Simulation summary

| crystal | method | remark | result |
|---|---|---|---|
| monolayer Mo0.25W0.75S2 stacked on monolayer molybdenum sulfide selenide | r2SCAN+rVV10 with HSE06 band edges | - | electron barrier from the lower sheet into the upper 0.438 eV |
| ReTa gate on a-Al2O3 | r2SCAN | a learned potential made the glass | work function of the parted electrode 3.959 eV; unrelaxed work of separation 2.933 J/m² |